Computed values

ZrNiSi2 [Cmcm], (001) surface, 5.7 Å film | HSE06 | near-Fermi-level density of states (DOS, window half-width ≈ 0.2 eV) 0.454 states/eV per atom
Sc₄Co₂Au(0001) surface [R3̄m], 14.2-Å-thick slab | MS-B86bl | near-Fermi-level density of states (DOS, window half-width ≈ 0.2 eV) 0.627 states/eV per atom
CaLaCuGa(110) surface [F4̄3m], 7.7-Å-thick slab | LDA | near-Fermi-level density of states (DOS, window half-width ≈ 0.2 eV) 0.673 states/eV per atom
V₄Pd₅(001) surface [I4/mmm], 7.4-Å-thick slab | HSE06 | near-Fermi-level density of states (DOS, window half-width ≈ 0.2 eV) 0.534 states/eV per atom
YTi₂Co₃(110) surface [P4/mmm], 4.2-Å-thick slab | r2SCAN+rVV10 | near-Fermi-level density of states (DOS, window half-width ≈ 0.2 eV) 0.961 states/eV per atom
NbMo₂(101̄0) surface [P3̄m1], 11.6-Å-thick slab | PBEsol | near-Fermi-level density of states (DOS, window half-width ≈ 0.2 eV) 0.771 states/eV per atom
PdTe5 [P2/m], (100) surface, 15.3 Å film | HSE06 | near-Fermi-level density of states (DOS, window half-width ≈ 0.2 eV) 0.397 states/eV per atom
Ca₂LaAg₂Ge₂, (112̄0)-oriented film, ≈11-Å-thick layer with the outermost Ag substituted by Au, indices in the ordered crystal's lattice basis | HSE06 | near-Fermi-level density of states (DOS, window half-width ≈ 0.2 eV) 0.400 states/eV per atom
CaZnSn(101̄0) surface [P6₃mc], 8.0-Å-thick slab | HSE06 | near-Fermi-level density of states (DOS, window half-width ≈ 0.2 eV) 0.453 states/eV per atom
Hf3PtAl3Ge2 [P-62m] | PBEsol | near-Fermi-level density of states (DOS, window half-width ≈ 0.2 eV) 0.716 states/eV per atom | Voigt–Reuss–Hill shear modulus 40.39 GPa | Hill-averaged Young's modulus 110.5 GPa | C11 172.7 GPa | C12 131.7 GPa | C13 107.9 GPa
SrAg₃Ga₂(110) surface [C2/m], 8.2-Å-thick slab | r2SCAN+D4 | near-Fermi-level density of states (DOS, window half-width ≈ 0.2 eV) 0.516 states/eV per atom
Ba₄Zn₂In(101̄1) surface [R3̄m], 9.8-Å-thick slab | HSE06 | near-Fermi-level density of states (DOS, window half-width ≈ 0.2 eV) 0.661 states/eV per atom
TiNbCAs(112̄0) surface [P6̄m2], 6.5-Å-thick slab | PBEsol | near-Fermi-level density of states (DOS, window half-width ≈ 0.2 eV) 0.467 states/eV per atom
LaCoC(010) surface [P2₁/c], 9.4-Å-thick slab | BLYP | near-Fermi-level density of states (DOS, window half-width ≈ 0.2 eV) 0.524 states/eV per atom
Au₃InSb₂(001) surface [I4/mmm], 8.6-Å-thick slab | SOGGA | near-Fermi-level density of states (DOS, window half-width ≈ 0.2 eV) 0.390 states/eV per atom
Pd₂Te₃ [R3̄m] | optB88-vdW | near-Fermi-level density of states (DOS, window half-width ≈ 0.2 eV) 0.400 states/eV per atom
Y5AsSb4 [I4/mmm], (001) surface, 15.1 Å film | PBEsol | near-Fermi-level density of states (DOS, window half-width ≈ 0.2 eV) 0.140 states/eV per atom
Ti₂TaGe(110) surface [P4/mmm], 9.4-Å-thick slab | PBEsol | near-Fermi-level density of states (DOS, window half-width ≈ 0.2 eV) 0.954 states/eV per atom
PdGa₃(100) surface [Cmcm], 8.5-Å-thick slab | PBEsol | near-Fermi-level density of states (DOS, window half-width ≈ 0.2 eV) 0.355 states/eV per atom
Zr₃Mn₃Ge₂Si(101̄0) surface [P6̄2m], 22.7-Å-thick slab | PBEsol | near-Fermi-level density of states (DOS, window half-width ≈ 0.2 eV) 0.917 states/eV per atom | spin polarisation near the Fermi level -20.47 % | maximum local spin moment 2.774 μ_B
NbV₂Mo [P4/mmm] | PBEsol | near-Fermi-level density of states (DOS, window half-width ≈ 0.2 eV) 1.276 states/eV per atom | mean Fermi speed 4.049 10⁵ m/s | Voigt–Reuss–Hill shear modulus 27.13 GPa | Hill-averaged Young's modulus 78.02 GPa | C11 318.5 GPa | C12 166.8 GPa
Mg₆AgAl(100) surface [I4/mmm], 11.2-Å-thick slab | HSE06 | near-Fermi-level density of states (DOS, window half-width ≈ 0.2 eV) 0.358 states/eV per atom
Pt2AuZn6 [C2/m], (100) surface, 8.1 Å film | BEEF-vdW | near-Fermi-level density of states (DOS, window half-width ≈ 0.2 eV) 0.340 states/eV per atom
La3Pd2Si2N3 [I4/mmm], (100) surface, 5.8 Å film | r2SCAN+SOC | near-Fermi-level density of states (DOS, window half-width ≈ 0.2 eV) 0.392 states/eV per atom
Au₅Cu₂(001) surface [C2/c], 10.9-Å-thick slab | HSE03 (remark: doubtful: the cells may differ in a second way, such as a distortion that only some of them made, so their differences needn't come from the stated change) | near-Fermi-level density of states (DOS, window half-width ≈ 0.2 eV) 0.221 states/eV per atom
FePt₄Pd(110) surface [P4/mmm], 5.8-Å-thick slab | HSE06 | near-Fermi-level density of states (DOS, window half-width ≈ 0.2 eV) 0.575 states/eV per atom | spin polarisation near the Fermi level -11.13 % | maximum local spin moment 3.716 μ_B
Sr₄RhAg₂ [C2/m] | HSE06 | near-Fermi-level density of states (DOS, window half-width ≈ 0.2 eV) 0.512 states/eV per atom
TiV2WN2 [Imm2], (100) surface, 5.9 Å film | r2SCAN | near-Fermi-level density of states (DOS, window half-width ≈ 0.2 eV) 0.883 states/eV per atom
Ir2CoAl4 [R-3m], (0001) surface, 6.6 Å film | PBEsol | near-Fermi-level density of states (DOS, window half-width ≈ 0.2 eV) 0.524 states/eV per atom
AgZn4 [C2/m], (110) surface, 10.5 Å film | HSE06 | near-Fermi-level density of states (DOS, window half-width ≈ 0.2 eV) 0.247 states/eV per atom
Tc₂P₃ [C2/m] | rVV10 | near-Fermi-level density of states (DOS, window half-width ≈ 0.2 eV) 0.298 states/eV per atom
Pt₂Cu, (001)-oriented film, thickness ≈ 11 Å, Pd substituted for the outermost Pt | vdW-DF3-opt1 | near-Fermi-level density of states (DOS, window half-width ≈ 0.2 eV) 1.247 states/eV per atom